## triclinic Ba$_{23}$Sr$_6$BeO$_{30}$ [P1]
PBE0 results
volume: 20.2 Å³ per atom

## orthorhombic Hf$_3$NiPt$_2$Sn$_3$ [Imm2]
DFT (r2SCAN) results
volume: 20.5 Å³ per atom

## HgBrCl [Pnma]
r2SCAN+rVV10 results
volume: 28.9 Å³ per atom

## hexagonal NbPo$_2$ [P6$_3$/mmc]
r2SCAN+rVV10 results
volume: 30.2 Å³ per atom

## monoclinic HfTaV$_2$ReOs [Cm]
DFT (r2SCAN) results
volume: 15.9 Å³ per atom

## Ba8Ni3Ta4O24 [R-3m]
r2SCAN+U results
volume: 14.2 Å³ per atom

## NaLaCdTeO6 [Pc]
HSEsol results
volume: 12.8 Å³ per atom

## rhombohedral Ta$_2$CCl [R$\bar{3}$m]
DFT (r2SCAN) results
volume: 15.4 Å³ per atom